DFT results

r2SCAN on HSE06 geometries gives Co on Al's site in wurtzite AlN [P63mc] (charge -2, spin 1, about C1 symmetry, nucleus: Al with 4 N at 1.81 to 1.92 Å, 3.02 Å from the atom with the most spin) an e²qQ/h of ²⁷Al of -7.15 MHz and a N↑ − N↓ in the atom's Voronoi cell of -0.006 electrons.
r2SCAN on HSE06 geometries gives substitutional carbon on the aluminum site next to substitutional calcium on the aluminum site in sapphire (aluminum(III) oxide) (charge +1, spin 1/2, about C1 symmetry, nucleus: Al with 6 O at 1.83 to 1.97 Å, 1.83 Å from the atom with the most spin) (remark: a lower, rearranged state exists) an e²qQ/h of ²⁷Al of -6.09 MHz and a N↑ − N↓ in the atom's Voronoi cell of -0.006 electrons.